crystal & symmetry & system & theory & remark & result \\
\hline
bixbyite In$_2$O$_3$ & - & vacancy-N pair (VIn–NO), charge 0, spin 1, on the In site with 6 O at a mean 2.19 Å, about C1 symmetry, nucleus: In with 5 O at 2.12 to 2.16 Å, 3.42 Å from the atom with the most spin & r2SCAN on HSE06 geometries & - & e²Qq/h of ¹¹⁵In 238 MHz; net spin within the atom's Voronoi cell 0.011 electrons \\
indium gallium zinc oxide InGaZnO$_4$ & P2/m & Re-for-Ga substitution (ReGa), Ga and Zn ordered in rows, charge +1, spin 3/2, about C1 symmetry, nucleus: In with 6 O at 2.14 to 2.24 Å, 3.64 Å from the atom with the most spin & PBEsol on HSE06 geometries & - & e²Qq/h of ¹¹⁵In 149 MHz; net spin within the atom's Voronoi cell 0.008 electrons \\
cubic diamond (C) & - & substitutional In (InC), charge +1, spin 1, about C3v symmetry, nucleus: In with 12 C at 1.88 to 2.59 Å, part of the defect, 1.93 Å from the atom with the most spin & PBEsol on HSE06 geometries & - & e²Qq/h of ¹¹⁵In -634 MHz; net spin within the atom's Voronoi cell 0.140 electrons \\
alpha-GaN & - & In-Be pair (InGa–BeGa), charge 0, spin 1/2, about C1 symmetry, nucleus: In with 4 N at 2.10 to 2.12 Å, part of the defect, 3.82 Å from the atom with the most spin & PBEsol on HSE06 geometries & the sign means little, as η is near 1 & e²Qq/h of ¹¹⁵In -59.0 MHz \\
m-HfO$_2$ & - & Si-In pair (SiHf–InHf), charge 0, spin 1/2, about C1 symmetry, nucleus: In with 6 O at 2.09 to 2.32 Å, part of the defect, 2.95 Å from the atom with the most spin & PBEsol on HSE06 geometries & a lower, rearranged state exists & e²Qq/h of ¹¹⁵In 263 MHz; net spin within the atom's Voronoi cell 0.003 electrons \\